{"formula": "In4TiGe3O14", "sg": "P21, monoclinic", "xc": "r2SCAN", "density [g/cm³]": 6.69, "cohesive energy [eV/atom]": 5.01}